Q: What does r2SCAN+rVV10 give for a surface W atom (bonded to 10 W, and to C and Al of the adsorbate; 0.1 Å above the adsorbate-free surface's top heavy atom) beside intact adsorbed AlMe2Cl on clean W(110) surface (coverage 0.88 × 10¹⁴ cm⁻²) (remark: at best metastable, as a reacted form is lower)?
A: The shortest W–W bond length is 2.73 Å, the longest W-W bond distance is 3.22 Å, the surface–adsorbate W–C bond length is 2.51 Å and the surface–adsorbate W–Al bond length is 2.77 Å.